First-principles data

## In2Al2N3Sb in Cm
DFT (PBEsol) results
remark: without LO-TO splitting
highest optical phonon frequency at Γ: 685 cm⁻¹

## V8NiPd in Cmmm, #65
DFT (r2SCAN) results
density ρ: 7.230 g/cc
mean nearest-neighbour distance: 2.557 angstrom
cell parameter a: 4.226 angstrom
unit cell dimension b: 14.75 angstrom
c lattice constant: 4.219 angstrom
Pd–neighbour distance averaged over the 14 closest atoms: 2.766 angstrom